Simulation summary

Task: estimate the HSE06 on r2SCAN geometries result for an O atom (bonded to 1 Ga and 2 Zn at 1.78 to 1.95 Å) in amorphous gallium-zinc oxide (1:5 Ga:Zn) (defect-free quenched configuration #1) (remark: such values missed their lab check; a learned potential made the glass).
Answer: oxygen-17 quadrupolar coupling C_Q 4.51 MHz

Q: What does r²SCAN give for the 96 O atoms in amorphous InGaZnO4 (cooled at 270 K/ps) (defect-free, quenched sample 2) (remark: such values missed their lab check; a learned potential made the glass)?
A: The mean absolute C_Q(¹⁷O) (all sites) is 4.04 MHz, the mean absolute ¹⁷O C_Q of the 57 OM3 sites (M = metal) is 4.76 MHz and the mean absolute ¹⁷O C_Q of the 39 OM4 sites (M = metal) is 2.97 MHz.

Task: estimate the optB88-vdW on rev-vdW-DF2 geometries result for an ordered monolayer of the sulfonic acid C12H26O3S (R-SO3H → RSO3* + ½ H2, R = dodecyl) on bare Cu(111) (3.64 molecules per nm², 1 per cell) (remark: this kind of calculation missed its lab check; such changes were mostly too negative; noisy by about 0.05 eV).
Answer: coating-induced work function change -0.26 eV

Q: What does r2SCAN+rVV10//rev-vdW-DF2 give for the reaction Mo(PF)F2* → Mo(PF)F* + F* on Mo(110) (remark: the same calculation in rev-vdW-DF2 missed its lab check)?
A: The forward activation barrier from the adsorbed reactant is 0.14 eV.

Task: estimate the PBEsol result for S at the Σ7 (321)[-111] symmetric tilt grain boundary in fcc Ir (one solute atom per 0.83 nm²) (remark: only its sign in r2SCAN was checked against measurements).
Answer: free-surface minus interface segregation energy per solute atom (Rice-Wang, negative = embrittling), with the solute at its as-cleaved surface site -1.62 eV

Q: What does PBEsol give for the [-12-10]-oriented step edge on the (10-10) face of elemental ruthenium (space group No. 194) (single-height step modelled by the stepped (20-21) surface without reconstruction, terraces 8.5 Å across ending in two closely spaced planes, edge termination most favoured by PBEsol, whose most undercoordinated atom is 8-coordinate Ru)?
A: The E$_{step}$(unrelaxed) − E$_{step}$(relaxed) per step period is 40 meV, the number of extra broken bonds per step period relative to the terraces (3.15 Å cutoff) is 1, the translational period parallel to the ledge is 2.69 Å and the h$_{step}$ is 2.33 Å.

Task: estimate the ωB97M-V//ωB97X-D3(BJ) result for gaseous Pd(acac) (name: (acetylacetonato)palladium).
Answer: ΔE for anion relaxation from the neutral equilibrium structure -0.36 eV

Q: What does a collision-limit estimate on PBE0-D3(BJ) give for the gas-phase reaction Li(NH2) → Li + NH2 (remark: not checked against measurements)?
A: The log10(k∞,max/s⁻¹) at 200 °C is -15.2, the log10(k∞,max/s⁻¹) at 300 °C is -9.8 and the log10(k∞,max/s⁻¹) at 400 °C is -6.0.

Task: estimate the r2SCAN+rVV10 result for a top Ti atom (originally bonded to 4 O and 2 F) carrying 1 hfac (the surface has 1 F fewer) on fluorinated anatase TiO$_{2}$(101) at 10.3 F/nm² (surface unit cell of 1.16 nm²).
Answer: atomic charge of Ti from Bader analysis 2.39 e, overall QTAIM (Bader) charge of the ligands -0.51 e, outward movement of the Ti atom 0.19 Å, length of the shortest bond between Ti and a surface atom 1.88 Å and residual coordination number of the Ti atom to the surface 5

Q: What does rev-vdW-DF2 on r2SCAN+rVV10 geometries give for one Li atom on free-standing graphene with a divacancy whose 4 rim atoms are replaced by N and O in turn (remark: the same calculation in r2SCAN+rVV10 missed its lab check)?
A: The E$_{sheet}$ + E$_{free}$ atom − E$_{sheet}$+atom at the most stable site is 3.96 eV and the energy of the lowest-energy site referenced to the adatom on the pristine sheet is -2.65 eV.

Q: What does PBEsol give for layered hexagonal (held flat) Al0.67Sc0.33N with Ga on 16.7% of the cation sites (clamped to the wurtzite phase's (0001) plane at +1% biaxial strain, one quasi-random Al24Sc16Ga8N48 cell) (remark: not checked against measurements)?
A: The cell parameter a is 3.306 Å and the cell length c is 4.503 Å.

Task: estimate the r2SCAN on r2SCAN+rVV10 geometries result for the reaction Si-C + NH3 → Si-NH2 + H-C of one molecule with one Si-C bond in amorphous SiCN:H with a hydrogen content of 39 at.% (simulation cell Si$_{36}$N$_{22}$C$_{28}$H$_{54}$) (one site picked for a low product, d(Si–C) = 1.89 Å, CN(attacked Si) = 1 H + 1 N + 2 C, CN(leaving C) = 1 H + 3 Si, angles at C = 90°, 110° and 146° to this bond) (remark: not checked against measurements; the glass is a bond-switching model).
Answer: ΔE(free molecule + empty glass → pre-reaction complex) -0.26 eV

Task: estimate the r2SCAN-D4//ωB97X-D3(BJ) result for the gas-phase reaction Hf(CH3)2Cp2 + cyclo[OSiH2OSiH2] → Hf(OSiH2OSiH2(cyclo[CHCHCHCHCH]))(CH3)2Cp (second reactant: a molecular model of a siloxane ring of two Si; surface modeled: silica) (remark: not checked against measurements).
Answer: heat of reaction ΔH at 298 K -70.6 kJ mol⁻¹

Q: What does r²SCAN give for an O atom (bonded to 2 In, 1 Ga and 1 Zn; 3.35 Å from the defect) at interstitial H (charge -1; as a hydroxyl; nearest metals In at 2.5 Å, In at 2.8 Å, In at 2.8 Å, Ga at 2.8 Å and Zn at 2.9 Å) in amorphous In-Ga-Zn oxide (In:Ga:Zn = 10:1:1) (remark: not checked against measurements; a learned potential made the glass; it may ionize in a larger cell; metals trap two of the electrons, and in HSE06 such forms are almost never as stable as charge +1; includes a lasting rearrangement of the glass; without the cell's charged background, about 0.2 eV higher per unit of positive charge; with the core hole its sign may differ)?
A: The initial-state O 1s core-level binding energy shift relative to the O average in the defect-free film is 0.19 eV and the O 1s binding energy shift without final-state effects, relative to the same atom in the absence of the defect is -0.01 eV.

Task: estimate the LDA result for a monolayer of SnSe isostructural with SnS (+2% equibiaxial strain, uniform 180° polarization switching, no cell relaxation) (remark: not checked against measurements).
Answer: switching barrier E$_{b}$ 1.16 meV per 4-atom cell

Q: What does ωB97X-D3(BJ) give for gaseous Mo(CO)3(PMe3)⁺ (doublet, cation of: tricarbonyl(trimethylphosphine)molybdenum)?
A: The Hirshfeld atomic charge of Mo is 0.47 e, the minimum Hirshfeld fragment charge of one carbonyl ligand is 0.01 e, the maximum Hirshfeld partial charge among the CO ligands is 0.04 e, the Hirshfeld charge on the trimethylphosphine ligand is 0.47 e, the Hirshfeld ρ$_{s}$(Mo) is 0.78 and the lowest spin population on any one carbonyl ligand from Hirshfeld analysis is -0.01.

Q: What does RPBE//rev-vdW-DF2 give for the elementary step BH$_{2}$N(C(CH$_{3}$)(NCH(CH$_{3}$)$_{2}$))(CH(CH$_{3}$)$_{2}$)* → BH$_{2}$* + iPr-AMD* over Co(0001) (iPr-amd: N,N'-diisopropylacetamidinate) (remark: not checked against measurements)?
A: The surface reaction energy ΔE, each adsorbate in its own cell is 0.74 eV.

Task: estimate the r²SCAN result for V_O with 2 added F near the a-Al$_{2}$O$_{3}$/a-InGaZnO$_{4}$ interface (distance from interface 2 into the amorphous InGaZnO$_{4}$: 2.5 Å) (remark: one site in one model; not checked against measurements).
Answer: E$_{bind}$(2 F) referenced to free atoms, positive for binding, q = 0 for both initial and final states 9.41 eV and energy required to remove 2 F as free atoms, with E$_{F}$ at the CBM of amorphous InGaZnO$_{4}$ 9.41 eV

Q: What does HISS give for C$_{i}$ in m-hafnium dioxide (net magnetization 0 μB (q = 0), 1 μB (q = -1), metastable geometry for q = 0) (remark: a lower electronic state was found; one charge is never the lowest (negative U); the host also self-traps holes; such values missed their lab check)?
A: The luminescence band width at 0 K for capture of a hole by the defect with charge -1 is 0.62 eV.

Task: estimate the r2SCAN+rVV10 result for the reaction [C5H7O2]* + HfCp2Cl2 → Cl* + [C5H7O2]Hf(C5H5)2Cl (HfCp2Cl2 = dichlorobis(cyclopentadienyl)hafnium) at a full inhibitor layer of acetylacetone (enol) (bound by Hacac + NH2* → C5H7O2* + NH3; 3.4 per nm²) on a-Si$_{3}$N$_{4}$ with 4.3 NH$_{2}$/nm² and 4.3 NH/nm² (1.16 nm² surface unit cell) (remark: not checked against measurements; from a constrained structure, not a true saddle; its edge-sharing tetrahedra may be unusually reactive; one patch of a glass that a learned potential made; the slab has a lower form).
Answer: transition-state energy relative to the separated reactants 5.01 eV and activation energy from the adsorbed state 5.75 eV

Task: estimate the PBE0-D3(BJ) result for gaseous Ni(PF3)4.
Answer: electric dipole moment 0.00 D, highest occupied molecular orbital (HOMO) level -8.18 eV, calculated HOMO-LUMO gap 7.06 eV, E$_{ZPE}$ 112.4 kJ mol⁻¹ and entropy S°(T) at T = 298 K 630 J/(mol K)

Q: What does r2SCAN+rVV10 give for AlN in the NaCl (B1) structure containing 25% zinc and 25% silicon on the metal sites (cell and ions relaxed to zero stress, single Al$_{24}$Zn$_{12}$Si$_{12}$N$_{48}$ SQS cell) (remark: the same calculation in HSE06 missed its lab check)?
A: The calculated band-gap energy (counting any defect levels) is 2.96 eV.

Task: estimate the HSE06 result for one H atom captured in an O vacancy in a-InGaZnO_x (In:Ga:Zn = 1:3:6) (24 sampled electron trap sites, E$_{F}$ at the CBM) (remark: a learned potential made the glass; not checked against measurements).
Answer: percentage of sites whose stable charge state is +1 100 %

Task: estimate the RPBE//r2SCAN+rVV10 result for the removal of one surface atom as LaF3(g) on surface-hydroxylated hexagonal La$_{2}$O$_{3}$(0001) with a rearranged, OH-bearing structure, after replacement of 7.5 × 10¹⁴ OH/cm² with F (surface unit cell of 1.20 nm²) (remark: not checked against measurements; an upper bound).
Answer: energy of removal at the most favourable site found, using surface ligands where any are needed 4.02 eV